Q: What does DFT-PBEsol give for C4Ta2TiW(100) (I-4m2) (film thickness 11.0 Å) (remark: doubtful)?
A: The workfunction is 3.8 eV.

Task: estimate the DFT-r2SCAN result for AlCoNiRu(100) (I-4m2) (film thickness 7.2 Å) (remark: doubtful).
Answer: workfunction 4.5 eV

Q: What does PBEsol+SOC give for C2UW(001) (Pnma) (film thickness 5.5 Å)?
A: The workfunction is 4.8 eV.

Q: What does DFT-HSE06 give for carbon incorporated on the nitrogen sublattice (C_N) in a sheet of ClNZr (substitution level 1/8)?
A: The workfunction is 7.0 eV.

Task: estimate the DFT-r2SCAN result for the (100) surface of Y5Bi4Se (I4/m) (9.7 Å film).
Answer: workfunction 3.5 eV

Task: estimate the HSE12 result for the (110) surface of Mg4Ga2N (I41/amd) (7.5 Å film).
Answer: workfunction 3.7 eV

Q: What does DFT-HSE06 give for a (100)-oriented slab of CrRh8 (around 8 Å thick, {110} surface in the parent cubic setting)?
A: The workfunction is 4.2 eV.

Task: estimate the rMS-RPBEl result for a (110)-oriented slab of HfNbSnTi (approximately 12 Å thick).
Answer: workfunction 4.3 eV